a-InGaZnO4 model prepared by cooling at 3 K/ps, Zn atom (neighbours O at 1.97, 2.00, 2.03 and 2.06 Å; nearest metal Zn at 2.78 Å), pristine structure from quench run 4
functional: HSE06 ΔSCF on r2SCAN geometries
remark: not checked against measurements; a learned potential made the glass
Zn 2p binding energy relative to the average for zinc in the defect-free film: 0.30 eV

an O vacancy in amorphous In-Ga oxide (In:Ga = 3:1), mean over 6 sites with 3 In + 1 Ga around the O site
functional: HSE06 hybrid DFT
remark: a learned potential made the glass; not checked against measurements
minimum single-hop barrier for vacancy migration, q = +2: 0.46 eV